Simulation summary

crystal & symmetry & case & method & remark & result \\
\hline
m-zirconia & - & defect pair of F replacing O and Y replacing Zr, charge -1, spin 1/2, on the O site with 3 Zr at a mean 2.09 Å, about C1 symmetry, nucleus: Zr with 7 O at 2.06 to 2.25 Å, 3.4 Å from the atom with the most spin & r2SCAN on HSE06 geometries & - & site spin magnetisation (Voronoi-cell integration) 0.039 electrons \\
gallium arsenide & - & Pd replacing Ga, charge 0, spin 3/2, about Td symmetry, nucleus: Ga with 4 As at 2.45 to 2.46 Å, 3.99 Å from the atom with the most spin, mean of 12 alike & HSE & the ground state is unsure & site spin magnetisation (Voronoi-cell integration) 0.022 electrons; s-projected spin magnetization within the atom's PAW sphere 0.002 electrons; p contribution to the site's PAW-sphere spin magnetisation 0.009 electrons; N_d↑ − N_d↓ in the atom's PAW sphere 0.007 electrons \\
monoclinic hafnium oxide & - & defect pair of Sc replacing Hf and W replacing Hf, charge +2, spin 1/2, about C1 symmetry, nucleus: Hf with 7 O at 2.03 to 2.20 Å, 2.14 Å from the atom with the most spin & DD-PBE0 on HSE06 geometries & - & site spin magnetisation (Voronoi-cell integration) -0.014 electrons \\
4H-SiC & P63mc & interstitial Rh, 4H polytype, charge +2, spin 1/2, about Cs symmetry, nucleus: Si with 4 C at 1.87 to 1.90 Å, 4.02 Å from the atom with the most spin, mean of 2 alike & DD-PBE0 on HSE06 geometries & - & site spin magnetisation (Voronoi-cell integration) 0.007 electrons \\